When Al3InN2P2 (P3m1, trigonal) is calculated with DFT-PBEsol, the wavenumber of the lowest-lying optical phonon at the Brillouin zone centre (negative if imaginary) is 49.45 cm-1.
When Ga6Ti10N (P-31m, trigonal) is calculated with DFT-PBEsol, the D(E) averaged from about 0.4 eV below to about 0.4 eV above E_F is 0.917 states/eV per atom.
When the (010) surface of Ag3Au (Cmcm, orthorhombic) (9.9 Å film) is calculated with DFT-r2SCAN (remark: doubtful), the D(E) averaged from about 0.2 eV below to about 0.2 eV above E_F is 0.272 states/eV per atom.
We ran MACE-MPA-0 (machine-learned potential) on Ga6Sc5YO18 (P3, trigonal) and found that its polycrystalline shear wave velocity is 4.000 km/s and its θ_D^el is 589.1 K.
When SnMgBa4 (P4/mmm, tetragonal) is calculated with DFT-r2SCAN, the D(E) averaged from about 0.4 eV below to about 0.4 eV above E_F is 0.884 states/eV per atom.
When Nb2SrBa3O9 (P-3m1, trigonal) is calculated with DFT-r2SCAN, the a is 5.958 Å and the unit-cell parameter c is 7.646 Å.
When the (010) surface of K2BC3N3 (Fdd2, orthorhombic) (13.3 Å film) is calculated with DFT-PBEsol, the VBM depth below vacuum is 3.88 eV.
When substitutional Pt on the Ir site in Ir3Ru3V2 (P-6m2, hexagonal) (1 in 9) is calculated with DFT-PBEsol, the ΔE_sub is -0.06 eV.
When GaHf2C (P63/mmc, hexagonal) is calculated with PET-OMat-S (machine-learned potential), the ΔE_f is -0.79 eV/atom.
We ran DFT-PBEsol on BeRbI3 (C2/m, monoclinic) (remark: without LO-TO splitting) and found that its highest optical phonon frequency at Γ is 469 cm-1.
When a neutral Mo-site vacancy (6-fold site) in Mo10Si5P (C2, monoclinic) (32-atom cell) is calculated with DFT-r2SCAN, the D(E) averaged from about 0.4 eV below to about 0.4 eV above E_F is 0.594 states/eV per atom.
When the (11-20) surface of AlCuRu4Mo2 (R-3m, rhombohedral) (10.6 Å film) is calculated with DFT-HSE06, the D(E) averaged from about 0.2 eV below to about 0.2 eV above E_F is 0.379 states/eV per atom.
We ran DFT-HSE06 on a film, in (010) orientation, of AlTa3 (about 10 Å thick (on the ordered crystal's own axes), with In for the outermost Al) and found that its D(E) averaged from about 0.2 eV below to about 0.2 eV above E_F is 0.740 states/eV per atom.
We ran r²SCAN+D3(BJ) on VCl3 (P-31m) and found that its largest local magnetic moment (spin contribution) is 1.815 Bohr magnetons.
When I substituting for Se in Cu5Se2O (P21/m) (1 in 8) is calculated with DFT (LDA) (remark: doubtful: it includes the strain energy of another functional's geometry), the ΔE_sub is -0.26 eV.
We ran r²SCAN+D3(BJ) on the (10-11) surface of SrAs2O6 (P63/mcm, hexagonal) (7.9 Å film) and found that its VBM depth below vacuum is 7.32 eV.
We ran AM05 on Al8RuFe3Ti4 (P-43m, cubic) and found that its volume is 13.4 A^3/atom.
We ran DFT-r2SCAN on Zr2Ni2Sn (P42/mnm) and found that its D(E) averaged from about 0.4 eV below to about 0.4 eV above E_F is 0.510 states/eV per atom.
We ran DFT-r2SCAN on a neutral Sn-on-Ti antisite (8-fold site) in Sn3Ti5O (P63/mcm, hexagonal) (36-atom cell, from the pure elements) and found that its E_form is 2.80 eV.
We ran DFT-PBEsol on substitutional Co on the Ag site in AuAgTe (C2/m, monoclinic) (1 in 8) and found that its a is 7.366 Å, its lattice parameter b is 5.825 Å, its unit-cell parameter c is 6.216 Å, its mean distance between the dopant and its 8 nearest neighbours is 2.784 Å and its lattice volume change on a per-atom basis is -6.096 %.
We ran DFT-PBEsol on the (11-20) surface of LaAu4AgGa2 (R-3m) (8.9 Å film) and found that its calculated band gap is 0.00 eV.
When Al2NP (Pmc21, orthorhombic) is calculated with DFT-PBEsol, the hole effective mass (harmonic mean over directions) is 0.440 mₑ, the Voigt–Reuss–Hill shear modulus is 63.66 GPa, the polycrystalline Young's modulus (Hill) is 163.7 GPa, the Poisson's ratio ν_H in the Hill approximation is 0.286 and the Vickers hardness (empirical model) is 9.612 GPa.
We ran DD-RSH-CAM on a neutral Zn-on-Mg antisite in ZnCd2MgS4 (R3m, rhombohedral) (32-atom cell) and found that its calculated widest DOS gap near the Fermi level E_F is 3.145 eV and its calculated energy separation between the highest filled and lowest empty states is 3.145 eV.
We ran DFT-HSE06 on a neutral O interstitial in Sr2Pd3AgBi4 (P-4m2) (30-atom cell) and found that its D(E) averaged from about 0.4 eV below to about 0.4 eV above E_F is 0.354 states/eV per atom.